According to GGA-PBEsol, La$_3$ZnCd$_2$ (P4/mmm) has a N(E) within ~0.2 eV of E$_F$ of 1.030 states/eV per atom, a Voigt–Reuss–Hill shear modulus of 22.01 GPa, a Young's modulus (Voigt–Reuss–Hill average) of 57.70 GPa, an elastic stiffness coefficient c$_{11}$ of 64.40 GPa, an elastic stiffness coefficient c$_{12}$ of 44.91 GPa and an elastic stiffness coefficient c$_{13}$ of 43.67 GPa.
According to GGA-PBEsol, Sn4SiGe5 (R3m) has a N(E) within ~0.2 eV of E$_F$ of 0.112 states/eV per atom.
At the LDA level, Nb$_5$Ni (Cmmm) (at 10 GPa) shows a N(E) within ~0.2 eV of E$_F$ of 0.948 states/eV per atom.
At the HSE level, W$_2$HfSi$_2$C$_5$ (P3m1) (at the lattice parameters of W$_2$TiSi$_2$C$_5$) shows a N(E) within ~0.2 eV of E$_F$ of 0.400 states/eV per atom.
At the r²SCAN level, Nb$_2$CuCS$_2$ (P3m1) (at 7.5 GPa) shows a N(E) within ~0.2 eV of E$_F$ of 0.245 states/eV per atom.
According to optB88-vdW, BaZnGa$_2$Si (I$\bar{4}$m2) has a N(E) within ~0.2 eV of E$_F$ of 0.304 states/eV per atom.
According to r2SCAN-L, TiAl$_3$ (Pm$\bar{3}$m) (at the lattice parameters of TiRu$_3$) has a N(E) within ~0.2 eV of E$_F$ of 0.540 states/eV per atom and a mean Fermi speed of 5.362 10⁵ m/s.
At the LDA level, CSi$_3$ (P$\bar{6}$m2) shows a N(E) within ~0.2 eV of E$_F$ of 0.163 states/eV per atom.
At the rMS-RPBEl level, La$_2$PAs (R$\bar{3}$m) shows a N(E) within ~0.2 eV of E$_F$ of 0.061 states/eV per atom.
At the r²SCAN level, In3Al2N3P2 (R3m) shows a N(E) within ~0.2 eV of E$_F$ of 0.058 states/eV per atom.
According to HSE, ScCuCoGa (F$\bar{4}$3m) (remark: doubtful: a missing or small moment may come from starting with too little spin, or none) has a N(E) within ~0.2 eV of E$_F$ of 0.591 states/eV per atom, a mean Fermi speed of 4.692 10⁵ m/s, a Voigt–Reuss–Hill shear modulus of 38.33 GPa, a Young's modulus (Voigt–Reuss–Hill average) of 104.9 GPa, an elastic stiffness coefficient c$_{11}$ of 152.1 GPa and an elastic stiffness coefficient c$_{12}$ of 122.9 GPa.
At the LDA level, Ta2NbAsP2 (Amm2) (-1% uniaxial strain along [001]) shows a N(E) within ~0.2 eV of E$_F$ of 0.170 states/eV per atom, an E$_{strained}$ − E$_{unstrained}$ of 1.095 meV per atom and an applied uniaxial stress (σ > 0 for tension) of -2.175 GPa.